First-principles data

According to HSE06 hybrid DFT, a vanadium-for-yttrium substitution in cubic yttrium sesquioxide (Ia-3) (Wyckoff position 24d, coordinated by 6 O at an average distance of 2.28 Å) (remark: this method missed its lab check on levels) has a PL band width W(300 K) for electron capture by the +1 state of 0.79 eV.
At the r2SCAN meta-GGA level, a titanium-for-aluminum substitution in ordered Ga0.125Al0.875N (Cm) (ordered alloy, Wyckoff position 4b, coordinated by 4 N at an average distance of 1.89 Å) shows a net atomic charge of Ti from Bader analysis, defect charge state +1 of 2.06 e, a net atomic charge of Ti from Bader analysis, defect charge state 0 of 1.79 e and a net atomic charge of Ti from Bader analysis, defect charge state -1 of 1.45 e.
At the B2GP-PLYP-D3(BJ)//ωB97X-D3(BJ) level, the gas-phase ion-pair formation e⁻ + InH3(py) → InH2(py)⁺ + H⁻ + e⁻ (py: pyridine) (remark: not checked against measurements) shows an Eth (thermochemical, 0 K) of 7.68 eV.
At the r²SCAN-D4//ωB97X-D3(BJ) level, the metathesis reaction TiI4 + AlCl3 → TiClI3 + AlCl2I in the gas phase (remark: not checked against measurements) shows a H(products) − H(reactants) at 298 K of 2.2 kJ mol⁻¹.
At the r²SCAN + Boltzmann transport with a constant mean free path level, tetragonal WSi2 (I4/mmm) (r2SCAN structure) (remark: this method missed its lab check; the bands' parts of the mean Hall coefficient nearly cancel, so unequal scattering could change even its sign) shows an ordinary Hall effect (OHE) coefficient in a weak a-axis magnetic field at 295 K (negative for electrons) of -11.6 ×10⁻¹⁰ m³/C, an ordinary weak-field Hall coefficient at 295 K with the field along the c axis (negative for electron-like carriers) of 31.9 ×10⁻¹⁰ m³/C and a 295 K ordinary Hall coeff. (low field, avg. over directions, − for electrons, + for holes) of 2.92 ×10⁻¹⁰ m³/C.
According to HSE06 on r²SCAN geometries, a Zn atom (neighbours O at 1.94, 1.98, 2.00, 2.20 and 2.27 Å; H at 1.79 Å; nearest metal Ga at 2.88 Å; 1.79 Å from the defect) at interstitial H (charge 0; as H on metal; nearest metals Zn at 1.8 Å, Zn at 1.8 Å, Zn at 2.8 Å, Ga at 3.1 Å and Ga at 3.1 Å) in InGaZnO4 (amorphous, low density, 5.53 g/cm³) (remark: a learned potential made the glass; the structure isn't a minimum in HSE06; this form is never the stable one in HSE06) has a s-channel spin population in the atom's projector augmented-wave sphere of -0.014 electrons, a p contribution to the atom's net spin in its projector augmented-wave (PAW) sphere of -0.009 electrons and a d spin density integrated over the atom's PAW sphere of 0.080 electrons.
According to r²SCAN+rVV10//rev-vdW-DF2, an adlayer of AlCl on Al/Sc-terminated Al3Sc(111) (1.16 nm² cell) (remark: not checked against measurements) has a ΔE_ads per adsorbate (mean, 0.9 nm^-2, negative = exothermic) of -2.52 eV and a ΔE_ads per adsorbate (mean, 10.3 nm^-2, negative = exothermic) of -2.42 eV.
At the B2GP-PLYP-D3(BJ)//ωB97X-D3(BJ) level, the electron-induced cleavage of a free RuI2(CO)3 molecule into neutral RuI2(CO)2, the CO⁺ fragment ion and 2 outgoing electrons (remark: not checked against measurements) shows an Eth (thermochemical, 0 K) of 15.33 eV.
According to r²SCAN+rVV10, one Kr atom in P-doped amorphous SiO2 (PSG) with eight Si atoms for every P atom (simulation cell Si32P4O74) (in the ring of 9 Si, 1 P and 10 O forming one cell's limiting constriction, whose centre lies 2.29 Å from the nearest atom of the undistorted network, shortest contact 2.78 Å for Kr···O) (remark: the glass is a bond-switching model) has a length of the diffusive jump over the energy barrier of 6.6 Å, a maximum net host-atom displacement Δr_max for the jump of 0.3 Å, an energy barrier for that single jump from its higher-energy side at coarser settings of 1.21 eV and an ETS − E(deeper site) for that single hop at coarser settings of 1.52 eV.
According to transition-state theory with Eckart tunneling on CCSD(T)//ωB97X-D3(BJ), the oxidative addition Mo(CO)5(g) + HCl(g) → MoHCl(CO)5(g) (remark: the same calculation in ωB97M-V missed its lab check on rates; part of the path wasn't followed, so the barrier may be higher; overstated, as the saddle lies below the reactants; may be far slower at low pressure; its basis overbinds saddles with such heavy atoms, so the barrier is probably too low) has a log₁₀ of the rate coefficient in cm³ molecule⁻¹ s⁻¹ at 100 °C in the high-pressure limit of -11.3, a log₁₀ of the rate coefficient in cm³ molecule⁻¹ s⁻¹ at 200 °C in the high-pressure limit of -11.5, a log₁₀ of the rate coefficient in cm³ molecule⁻¹ s⁻¹ at 300 °C in the high-pressure limit of -11.7 and a log₁₀ of the rate coefficient in cm³ molecule⁻¹ s⁻¹ at 400 °C in the high-pressure limit of -11.8.
At the LAK on r²SCAN geometries level, an O atom (bonded to 4 In; to 3 In without the defect; 2.73 Å from the defect) at an O vacancy holding two H (charge 0; as two H on metals; the missing O was bonded to 3 In; nearest metals In at 1.7 Å, In at 2.3 Å, In at 2.3 Å, In at 3.1 Å and In at 3.6 Å) in a-In–Ga–Zn–O with cation ratio In:Ga:Zn = 10:1:1 (remark: such values missed their lab check; a learned potential made the glass) shows a ¹⁷O quadrupolar coupling constant C_Q of 1.64 MHz.
At the harmonic transition-state theory on rev-vdW-DF2 level, the elementary step BI3* + * → BI2* + I* on Mo(111) (remark: this method missed its lab check on barriers; no saddle was found on the path; a reactant or product has no intact minimum; further bonds break past the saddle) shows a log10(kf/s⁻¹) at 200 °C of 12.5, a log10(kf/s⁻¹) at 300 °C of 12.6, a log10(kf/s⁻¹) at 400 °C of 12.7 and a common logarithm of the reaction probability per molecule striking the surface from the gas at 300 °C of 0.0.
At the ωB97M-V//ωB97X-D3(BJ) level, dissociative electron capture by AuH yielding Au⁻ + H in the gas phase (remark: not checked against measurements) shows an Eth (thermochemical, 0 K) of 1.08 eV.
According to RPBE-D3//r²SCAN+rVV10, SiH(NMe2)3 adsorbed on Ge(100)-(2×1), with one Cl on each dimer atom (molecularly adsorbed at 0.78 per nm²) (remark: not checked against measurements; the gap nearly closes, so it's sensitive to the cell and method) has an electronic adsorption energy ΔE_ads, exothermic negative of -0.49 eV.
According to HSE06-D3(BJ)//r²SCAN+rVV10, the etch step (*N)3SiF + H2O(g) → (*N)2SiF(OH) + *NH (H2O breaking the Si-N back bond) on a-Si3N4 surface at coverages of 4.3 nm⁻² for NH2 and 4.3 nm⁻² for NH (1.16 nm² slab cell, reaction at the Si with starting bonds of 1.61 Å to F and 1.74, 1.74 and 1.75 Å to N, of which the 1.74 Å one is cleaved) (remark: one patch of a glass that a learned potential made; one site of one small amorphous model; the surface is metastable, as it has a lower form) has a calculated gap between the highest occupied and lowest unoccupied levels of the thin slab before reaction, including surface states of 4.51 eV, a slab valence band maximum (VBM) including surface states, relative to vacuum, before reaction of -5.37 eV, a LUMO level of the slab before the etch step (E_vac = 0) of -0.86 eV and a calculated gap between the highest occupied and lowest unoccupied levels of the thin slab at the TS, including surface states of 4.38 eV.
According to a collision-limit estimate on ωB97M-V//PBE0-D3(BJ), the gas-phase reaction GaCl2(NSi2H6) → GaCl2 + NSi2H6 (NSi2H6: disilylamido) (remark: not checked against measurements) has an upper limit of log10 k∞ (k∞ in s⁻¹) at 200 °C of -22.1, an upper limit of log10 k∞ (k∞ in s⁻¹) at 300 °C of -14.8 and an upper limit of log10 k∞ (k∞ in s⁻¹) at 400 °C of -9.7.
According to harmonic transition-state theory on rev-vdW-DF2, the dissociation of adsorbed SiCl3CH3 into adsorbed CH3 and SiCl3 on the Si-terminated NbSi2(10-12) surface (remark: this method missed its lab check on barriers; a lower path, on which other bonds change too, may exist; only an estimate, as no saddle converged) has a log10(kf/s⁻¹) at 200 °C of -4.0, a log10(kf/s⁻¹) at 300 °C of -1.3, a log10(kf/s⁻¹) at 400 °C of 0.5, a log10 of the reverse rate constant in s⁻¹ at 300 °C, per site at unit coverages of -6.0 and a common logarithm of the reaction probability per molecule striking the surface from the gas at 300 °C of -14.1.
At the r²SCAN ΔSCF on r²SCAN+rVV10 geometries level, a surface Co atom (bonded to 9 Co, and to O of the adsorbate; 0.2 Å above the adsorbate-free surface's top heavy atom) beside intact adsorbed HCOOH on pristine cobalt (0001) substrate (areal coverage of 1.19 per square nanometer) (remark: about the mean of a spin-split line) shows a Co 2p3/2 core-level shift with respect to the substrate line of -0.13 eV, an initial-state contribution to the Co 2p3/2 core-level shift relative to the substrate peak of -0.17 eV and a Co 2p3/2 final-state shift vs. the substrate line of 0.04 eV.
According to HSE06 on r²SCAN geometries, a single interstitial Co atom in a-HfO2 (cell average, taking the minimum-energy configuration from each cell) (remark: not checked against measurements; a learned potential made the glass; an electronic state is unsure) has an acceptor level (1-/0) above Ev of 4.67 eV.
At the ωB97M-V/SMD//B3LYP-D4 with no outer waters level, aqueous [Ru(C3H4N2)(H2O)5]²⁺ (octahedral, singlet, ligand bound by 1 ring N, protonated at ring N; ligand, in any protonation state: pyrazole) shows an E_HOMO of -8.144 eV, a lowest unoccupied molecular orbital (LUMO) energy (state may be diffuse) of 0.381 eV, an implicit-solvent free energy of solvation of -847.7 kJ mol⁻¹ and a molecular dipole moment referenced to the center of mass of 9.28 D.
According to rev-vdW-DF2//PBE0-D3(BJ), the gas-phase reaction AlH(CH3)Br → AlHBr + CH3 (remark: not checked against measurements) has a 298 K enthalpy of reaction of 325.4 kJ mol⁻¹.
According to ωB97M-V//ωB97X-D3(BJ), gaseous MoO2(NEtMe) (name: (ethylmethylamido)dioxomolybdenum) has an energy change on structural relaxation of the cation after vertical ionization of -0.32 eV and an anion energy change on optimisation from the neutral molecule's geometry of -0.11 eV.
At the HSE06 hybrid DFT level, Bi2 Pt3 Se2 (I213) (after r2SCAN structural relaxation) shows a Sharvin conductance per unit area through the (001) plane of 0.233 ×10¹⁵ S/m², a Sharvin conductance per unit area through the (110) plane of 0.228 ×10¹⁵ S/m² and a Sharvin conductance per unit area through the (111) plane of 0.230 ×10¹⁵ S/m².
At the optB88-vdW//r²SCAN+rVV10 level, MoO2Cl2 adsorbed on a full inhibitor layer of pyridine (bound by pyridine → C5H4N* + ½ H2; 4.5 per nm²) on clean (100)-oriented TiN surface (1.78 nm² surface unit cell) (remark: not checked against measurements; the adsorbed precursor is ionized, so this holds only at about one per cell) shows a molecular adsorption energy, E(surface + molecule) − E(surface) − E(molecule) of -1.15 eV.
At the r2SCAN meta-GGA level, P substituting for Si at the symmetric Σ3 [1-10] tilt grain boundary with (112) boundary plane in fluorite CoSi2 (substitutional at a Si site 2.4 Å from the GB plane, one solute per 1.04 nm²) (remark: not checked against measurements) shows a solute binding energy relative to a substitutional site in bulk CoSi2, negative if bound of 0.06 eV.
According to PBE0-D3(BJ)//ωB97X-D3(BJ), the gas-phase dissociative electron attachment e⁻ + IrO2I2 → IrO2I⁻ + I (remark: not checked against measurements) has an Eth (thermochemical, 0 K) of -1.85 eV.
According to r2SCAN meta-GGA, an O atom (bonded to 2 In and 2 Zn; 3.37 Å from the defect) (the higher in coupling of 2 such) at an O vacancy holding one H (charge +1; as H on metal; the missing O was bonded to 3 In; nearest metals In at 2.1 Å, In at 2.2 Å, In at 2.6 Å, Zn at 3.3 Å and Zn at 3.5 Å) in a-In–Ga–Zn–O with cation ratio In:Ga:Zn = 3:1:2 (remark: such values missed their lab check; a learned potential made the glass; the sign means little, as η is near 1) has a ¹⁷O quadrupolar coupling constant C_Q of 2.24 MHz and an asymmetry parameter η of the electric field gradient tensor of 0.95.
According to r²SCAN+rVV10, the reaction GeH4(g) → GeH3* + H* (dissociative adsorption; GeH3 goes to the C atom and H to the Si atom) at an atom of a step's edge and the lower terrace's nearest (bare C and bare Si) on 4H-SiC(0001) with single-bilayer steps and hydrogen passivation everywhere but the reaction site (surface cell area 2.62 nm²) has a ΔZPE‡ (transition state minus adsorbed state) of -0.03 eV, a ZPE correction to the transition state energy, referenced to the separated reactants of -0.02 eV, a zero-point vibrational contribution to ΔE_ads in the pre-reaction state of 0.01 eV and a change in zero-point energy from the separated reactants to the product of 0.13 eV.
At the RPBE//r²SCAN+rVV10 level, a full inhibitor layer of butylamine (bound by BuNH2 → C4H10N* + ½ H2) on clean (0001) surface of ruthenium (1.57 nm² slab cell, inhibitor loading 2.5 molecules/nm²) (remark: r2SCAN+rVV10 missed its lab check on layers' densities and losses) shows a layer-averaged reaction energy per molecule of 0.70 eV and a re-adsorption reaction energy of the least strongly bound molecule of 1.10 eV.
According to LDA on r²SCAN+rVV10 geometries, a free-standing (100) film of 8 cation layers cut from tetragonal (P42/nmc) HfO2 (indexed on a 3.6 × 3.6 × 5.2 Å cell, with 3 NH3 taken up on each face per 37 Å² cell) (remark: not checked against measurements; rough, as the bare film leaves this phase) has an E_ads per NH3 on the clean slab (negative if exothermic) of -1.133 eV.
According to optB88-vdW//PBE0-D3(BJ), the gas-phase reaction Al(iPr-amd)(CH3)2 → Al(CH3CH(CH3)NC(CH2)NCH(CH3)CH3)(CH3) + CH4 (iPr-amd: N,N'-diisopropylacetamidinate) (remark: not checked against measurements) has a 298 K enthalpy of reaction of 133.4 kJ mol⁻¹.
At the RPBE//PBE0-D3(BJ) level, the gas-phase reaction SiCl3OCH(CH3)2 → SiCl3OCHCH3 + CH3 (remark: not checked against measurements) shows a 298 K enthalpy of reaction of 319.7 kJ mol⁻¹.